DFT (r2SCAN) gives Ca3Al4Si2 (C2/m) an imaginary part of the interband dielectric function at 0.5 eV of 17, an imaginary part of the interband dielectric function at 0.75 eV of 13, an imaginary part of the interband dielectric function at 1 eV of 14, an imaginary part of the interband dielectric function at 1.25 eV of 9.6, an imaginary part of the interband dielectric function at 1.5 eV of 10 and an imaginary part of the interband dielectric function at 2 eV of 17.

DFT (r2SCAN) gives rock-salt holmium monosulfide an imaginary part of the interband dielectric function at 0.5 eV of 5.0, an imaginary part of the interband dielectric function at 0.75 eV of 2.1, an imaginary part of the interband dielectric function at 1 eV of 1.4, an imaginary part of the interband dielectric function at 1.25 eV of 1.4, an imaginary part of the interband dielectric function at 1.5 eV of 1.2 and an imaginary part of the interband dielectric function at 2 eV of 1.1.

DFT (r2SCAN) gives monoclinic Ba₃Mg₂Zn₄ intermetallic (C2/m) an imaginary part of the interband dielectric function at 3 eV of 7.4 and an imaginary part of the interband dielectric function at 5 eV of 2.9.

DFT (r2SCAN) gives orthorhombic Ni₆CuGa₅ intermetallic (Cmmm) an imaginary part of the interband dielectric function at 0.5 eV of 25, an imaginary part of the interband dielectric function at 0.75 eV of 8.3, an imaginary part of the interband dielectric function at 1 eV of 6.4, an imaginary part of the interband dielectric function at 1.25 eV of 8.5, an imaginary part of the interband dielectric function at 1.5 eV of 9.2 and an imaginary part of the interband dielectric function at 2 eV of 10.

DFT (r2SCAN) predicts that Ca3Mg (Pm-3m) has an imaginary part of the interband dielectric function at 0.5 eV of 93, an imaginary part of the interband dielectric function at 0.75 eV of 36, an imaginary part of the interband dielectric function at 1 eV of 21, an imaginary part of the interband dielectric function at 1.25 eV of 12, an imaginary part of the interband dielectric function at 1.5 eV of 9.1 and an imaginary part of the interband dielectric function at 2 eV of 4.6.

DFT (r2SCAN) gives tetragonal Hf₃Pd₂Zn intermetallic (P4mm) an imaginary part of the interband dielectric function at 0.5 eV of 69, an imaginary part of the interband dielectric function at 0.75 eV of 61, an imaginary part of the interband dielectric function at 1 eV of 42, an imaginary part of the interband dielectric function at 1.25 eV of 29, an imaginary part of the interband dielectric function at 1.5 eV of 25 and an imaginary part of the interband dielectric function at 2 eV of 18.

DFT (r2SCAN) predicts that ZrTaGa (P4/nmm) has an imaginary part of the interband dielectric function at 3 eV of 15 and an imaginary part of the interband dielectric function at 5 eV of 9.0.

DFT (r2SCAN) gives tetragonal Ba₄Hg₃In intermetallic (I4/mmm) an imaginary part of the interband dielectric function at 3 eV of 3.1 and an imaginary part of the interband dielectric function at 5 eV of 4.0.